Calculated properties

| compound | symmetry | theory | average DOS within approximately ±0.4 eV of the Fermi level [states/eV per atom] |
|---|---|---|---|
| In1 S1 | Fm$\bar{3}$m | AM05 | 0.451 |
| Pt2Pd2AlZn3 | Fmm2 | LDA | 0.239 |